First-principles data

Hf3ZrS2Se6 in Cm, neutral S vacancy (next to 2 Hf and 1 Zr), 36-atom cell by r2SCAN+D3(BJ) => average displacement of first-nearest-neighbor atoms away from the defect site 0.379 Å, largest displacement of a host atom 0.382 Å
(001) C1 In2 Ti4 surface in I4_1/amd, 12.7 Å thin film by HSE06 (remark: doubtful: it includes the strain energy of another functional's geometry) => surface energy 1.18 J/m²